| Crystal | Symmetry | System | Theory | Result |
|---|---|---|---|---|
| Al2C2Ta3Zr | P3m1 | - | DFT-HSE06 | N(E) within ~0.2 eV of E_F 0.282 states/eV per atom |
| ZnZr5 | P4/mmm | - | DFT-HSE06 | N(E) within ~0.2 eV of E_F 1.012 states/eV per atom; shear modulus (VRH average) 41.96 GPa; Hill Young's modulus E_H 109.6 GPa; c11 149.9 GPa; c12 53.37 GPa; c13 80.63 GPa |
| CoCuSn4 | P4/mmm | - | DFT (LDA) | N(E) within ~0.2 eV of E_F 0.413 states/eV per atom |
| PdAuCuIn | Pmmm | - | WC | N(E) within ~0.2 eV of E_F 0.395 states/eV per atom; average electron speed at the Fermi level 7.253 10⁵ m/s |
| Au3PdZr2 | P4mm | - | optB88-vdW | N(E) within ~0.2 eV of E_F 0.480 states/eV per atom |
| BInSb2 | P-4m2 | uniaxial strain ∥ [001]: +1.6% | DFT-r2SCAN | N(E) within ~0.2 eV of E_F 0.088 states/eV per atom; energy difference ΔE with respect to the unstrained lattice 1.882 meV/atom; stress along the uniaxial loading direction (positive for tension) 1.426 GPa |
| CaInNi2Zn2 | P-3m1 | fixed CaNi2AgZn2 cell | HSE03 | N(E) within ~0.2 eV of E_F 0.330 states/eV per atom |
| MoVZr | Imma | - | DFT-HSE06 | N(E) within ~0.2 eV of E_F 0.885 states/eV per atom |
| Cl2Lu2Pb | R-3m | - | optB88-vdW | N(E) within ~0.2 eV of E_F 0.231 states/eV per atom |
| A15 Cr3Ir | - | - | DFT-PBEsol | N(E) within ~0.2 eV of E_F 1.452 states/eV per atom |
| CrMo2Ti | P4/mmm | - | rSCAN | N(E) within ~0.2 eV of E_F 0.762 states/eV per atom; average electron speed at the Fermi level 5.163 10⁵ m/s |
| Y2IrAuC | P4/mmm | - | WC | N(E) within ~0.2 eV of E_F 0.325 states/eV per atom |
| GaRhZn2 | P4/mmm | - | WC | N(E) within ~0.2 eV of E_F 0.392 states/eV per atom; average electron speed at the Fermi level 7.732 10⁵ m/s |
| AgScSn | P6_3mc | - | MN15-L | N(E) within ~0.2 eV of E_F 0.215 states/eV per atom |
| Ag5Sn | R32 | +3.6% equibiaxial strain in (10-10) | WC | N(E) within ~0.2 eV of E_F 0.261 states/eV per atom |
| Ga2LaNi2Sc | P-3m1 | - | WC | N(E) within ~0.2 eV of E_F 0.887 states/eV per atom |